Computed values

Calculations on Ir2RhTe3S6 (C2/m) with DFT-PBEsol yield a crystallographic density D_x of 7.033 g/cm³, an avg. NN distance r_NN of 2.430 Å, a lattice parameter along the a axis of 6.168 Å, a length of lattice vector b of 10.68 Å, a cell length c of 7.885 Å and a cell angle beta (conventional cell) of 105.1 °.
With DFT (r2SCAN), we obtain for Rh4PtAl5 (P4/mmm) a crystallographic density D_x of 9.145 g/cm³, an avg. NN distance r_NN of 2.587 Å, a lattice parameter along the a axis of 2.952 Å, a cell length c of 15.45 Å and a ⟨d_NN⟩ (Rh site, 14-fold coordination) of 2.756 Å.
With DFT (r2SCAN), we obtain for Ru4CuAl5 (P-6m2) a crystallographic density D_x of 7.250 g/cm³, an avg. NN distance r_NN of 2.543 Å, a lattice parameter along the a axis of 2.863 Å, a cell length c of 19.45 Å and a ⟨d_NN⟩ (Ru site, 12-fold coordination) of 2.703 Å.
With DFT (r2SCAN), we obtain for AgGa2SbTe2 (I-4m2) a crystallographic density D_x of 5.722 g/cm³, an avg. NN distance r_NN of 2.678 Å, a lattice parameter along the a axis of 4.345 Å, a cell length c of 19.19 Å and a ⟨d_NN⟩ (Sb site, 4-fold coordination) of 2.649 Å.
Calculations on FrRb3TeSe (I212121) with DFT (r2SCAN) yield a crystallographic density D_x of 3.765 g/cm³, an avg. NN distance r_NN of 3.600 Å, a lattice parameter along the a axis of 8.471 Å, a length of lattice vector b of 8.477 Å, a cell length c of 16.85 Å and a mean Te–neighbor distance (8 nearest neighbors) of 3.733 Å.
Calculations on In4Al2AsBi5 (P3m1) with DFT (r2SCAN) yield a crystallographic density D_x of 6.513 g/cm³, an avg. NN distance r_NN of 2.775 Å, a lattice parameter along the a axis of 4.613 Å, a cell length c of 22.59 Å and a ⟨d_NN⟩ (Bi site, 4-fold coordination) of 2.846 Å.
With DFT (r2SCAN), we obtain for YLu3Co4 (Cm) a crystallographic density D_x of 9.370 g/cm³, an avg. NN distance r_NN of 2.502 Å, a lattice parameter along the a axis of 8.028 Å, a length of lattice vector b of 7.589 Å, a cell length c of 5.333 Å and a cell angle beta (conventional cell) of 112.1 °.
With DFT-PBEsol, we obtain for sodium tetrafluorobromate (I-4) (remark: doubtful) a crystallographic density D_x of 2.466 g/cm³, a lattice parameter along the a axis of 7.264 Å and a cell length c of 4.565 Å.
With DFT (r2SCAN), we obtain for half-Heusler TiPtGe (under biaxial strain of -1.6% in the (001) plane) a crystallographic density D_x of 10.07 g/cm³, an avg. NN distance r_NN of 2.567 Å, a d_min(Pt–first shell) of 2.567 Å, a first-shell Pt bond distance (max.) of 2.567 Å and a lattice strain perpendicular to the (001) planes of 2.018 %.
With DFT-PBEsol, we obtain for ordered Ti0.2Hf0.8 (R-3m) a crystallographic density D_x of 12.37 g/cm³, an avg. NN distance r_NN of 2.908 Å, a lattice parameter along the a axis of 4.869 Å and a ⟨d_NN⟩ (Hf site, 8-fold coordination) of 2.996 Å.
With DFT (r2SCAN), we obtain for Ba2ZnGe (R3m) a crystallographic density D_x of 4.479 g/cm³, an avg. NN distance r_NN of 3.010 Å, a lattice parameter along the a axis of 4.419 Å, a cell length c of 27.14 Å and a ⟨d_NN⟩ (Zn site, 3-fold coordination) of 2.551 Å.
Calculations on HfPtCuSi2 (I-4m2) with DFT (r2SCAN) yield a crystallographic density D_x of 10.98 g/cm³, an avg. NN distance r_NN of 2.443 Å, a lattice parameter along the a axis of 3.816 Å, a cell length c of 10.25 Å and a ⟨d_NN⟩ (Pt site, 8-fold coordination) of 2.542 Å.
With DFT (r2SCAN), we obtain for ordered RuSi0.5Ge1.5 (P3m1) a crystallographic density D_x of 7.315 g/cm³, an avg. NN distance r_NN of 2.428 Å, a lattice parameter along the a axis of 4.027 Å, a cell length c of 7.243 Å and a ⟨d_NN⟩ (Ru site, 4-fold coordination) of 2.426 Å.
With DFT (r2SCAN), we obtain for HfCu3S4 (P-43m) a crystallographic density D_x of 4.874 g/cm³, an avg. NN distance r_NN of 2.381 Å, a lattice parameter along the a axis of 5.534 Å and a ⟨d_NN⟩ (Cu site, 4-fold coordination) of 2.389 Å.
Calculations on Hf3Ta2NbC6 (P-3m1) with DFT (r2SCAN) yield a crystallographic density D_x of 12.51 g/cm³, an avg. NN distance r_NN of 2.258 Å, a lattice parameter along the a axis of 3.212 Å, a cell length c of 15.79 Å and a ⟨d_NN⟩ (Hf site, 6-fold coordination) of 2.301 Å.
Calculations on LiTaRuSi (F-43m) with DFT (r2SCAN) yield a crystallographic density D_x of 9.680 g/cm³, an avg. NN distance r_NN of 2.604 Å, a lattice parameter along the a axis of 6.014 Å and a ⟨d_NN⟩ (Si site, 8-fold coordination) of 2.604 Å.
Calculations on ordered CsSn0.5Ge0.5FBr2 (Pm) with hybrid DFT (HSE06) yield a crystallographic density D_x of 4.173 g/cm³, an avg. NN distance r_NN of 2.572 Å, a lattice parameter along the a axis of 8.672 Å, a length of lattice vector b of 4.377 Å, a cell length c of 8.931 Å and a cell angle beta (conventional cell) of 106.9 °.
With DFT (r2SCAN), we obtain for La4O2Te3S (Cm) a crystallographic density D_x of 6.140 g/cm³, an avg. NN distance r_NN of 2.710 Å, a lattice parameter along the a axis of 14.35 Å, a length of lattice vector b of 6.259 Å, a cell length c of 6.852 Å and a cell angle beta (conventional cell) of 118.2 °.
Calculations on LaHgS2 (Pmma) with DFT (r2SCAN) yield a crystallographic density D_x of 6.600 g/cm³, an avg. NN distance r_NN of 2.784 Å, a lattice parameter along the a axis of 6.023 Å, a length of lattice vector b of 5.718 Å, a cell length c of 5.898 Å and a ⟨d_NN⟩ (Hg site, 2-fold coordination) of 2.646 Å.
Calculations on SrCu2O4 (Pmna) with DFT (r2SCAN) yield a crystallographic density D_x of 4.835 g/cm³, an avg. NN distance r_NN of 1.929 Å, a lattice parameter along the a axis of 5.346 Å, a length of lattice vector b of 4.237 Å, a cell length c of 8.451 Å and a ⟨d_NN⟩ (Sr site, 8-fold coordination) of 2.575 Å.
With DFT (r2SCAN), we obtain for Ag2HfP2 (P-3m1) a crystallographic density D_x of 8.255 g/cm³, an avg. NN distance r_NN of 2.579 Å, a lattice parameter along the a axis of 3.970 Å, a cell length c of 6.724 Å and a ⟨d_NN⟩ (Ag site, 4-fold coordination) of 2.614 Å.
With DFT-PBEsol, we obtain for WGe (P213) a crystallographic density D_x of 14.03 g/cm³, an avg. NN distance r_NN of 2.487 Å, a lattice parameter along the a axis of 4.951 Å and a ⟨d_NN⟩ (W site, 13-fold coordination) of 2.833 Å.
Calculations on cubic cadmium telluride (uniaxially strained by -1.6% along [110]) with hybrid DFT (HSE06) yield a crystallographic density D_x of 5.671 g/cm³, an avg. NN distance r_NN of 2.834 Å, a d_min(Te–first shell) of 2.834 Å, a first-shell Te bond distance (max.) of 2.840 Å and a ⟨ε_⊥⟩ of 0.516 %. As measured, unstrained CdTe (F-43m) has a density of 5.86 g/cm³ (300 K).
Calculations on BeCdZn2Te4 (R3m) with DFT (r2SCAN) yield a crystallographic density D_x of 5.521 g/cm³, an avg. NN distance r_NN of 2.599 Å, a lattice parameter along the a axis of 4.311 Å, a cell length c of 42.74 Å and a ⟨d_NN⟩ (Te site, 4-fold coordination) of 2.655 Å.
Calculations on Li2HgSiSe4 (I-4) with hybrid DFT (HSE06) yield a crystallographic density D_x of 4.752 g/cm³, an avg. NN distance r_NN of 2.400 Å, a lattice parameter along the a axis of 5.914 Å, a cell length c of 11.16 Å and a ⟨d_NN⟩ (Hg site, 4-fold coordination) of 2.664 Å.
With DFT (r2SCAN), we obtain for ScGa5N6 (P3m1) a crystallographic density D_x of 5.569 g/cm³, an avg. NN distance r_NN of 1.961 Å, a lattice parameter along the a axis of 3.231 Å, a cell length c of 15.76 Å and a ⟨d_NN⟩ (Ga site, 4-fold coordination) of 1.962 Å.
With DFT (r2SCAN), we obtain for BaScPdCd (R3m) a crystallographic density D_x of 5.634 g/cm³, an avg. NN distance r_NN of 2.931 Å, a lattice parameter along the a axis of 4.805 Å, a cell length c of 17.74 Å and a ⟨d_NN⟩ (Sc site, 6-fold coordination) of 2.844 Å.
With DFT (r2SCAN), we obtain for TiVMoIr (F-43m) a crystallographic density D_x of 11.14 g/cm³, an avg. NN distance r_NN of 2.656 Å, a lattice parameter along the a axis of 6.134 Å and a ⟨d_NN⟩ (V site, 8-fold coordination) of 2.656 Å.
With DFT (r2SCAN), we obtain for Li2AcAlTe2SeS (Cm) a crystallographic density D_x of 5.082 g/cm³, an avg. NN distance r_NN of 2.558 Å, a lattice parameter along the a axis of 8.121 Å, a length of lattice vector b of 10.66 Å, a cell length c of 6.271 Å and a cell angle beta (conventional cell) of 130.2 °.
Calculations on FeNi4Ge3 (P4/mmm) with DFT-PBEsol yield a crystallographic density D_x of 8.715 g/cm³, an avg. NN distance r_NN of 2.494 Å, a lattice parameter along the a axis of 3.013 Å, a cell length c of 10.67 Å and a ⟨d_NN⟩ (Ni site, 14-fold coordination) of 2.679 Å.
Calculations on BaWS4 (I41/amd) with DFT (r2SCAN) yield a crystallographic density D_x of 3.840 g/cm³, an avg. NN distance r_NN of 2.360 Å, a lattice parameter along the a axis of 9.867 Å, a cell length c of 7.986 Å and a mean first-shell distance at the S site of 2.189 Å.
Calculations on LiRhSe2 (R3m) with hybrid DFT (HSE06) yield a crystallographic density D_x of 5.682 g/cm³, an avg. NN distance r_NN of 2.500 Å, a lattice parameter along the a axis of 3.718 Å, a cell length c of 19.61 Å and a ⟨d_NN⟩ (Li site, 5-fold coordination) of 2.616 Å.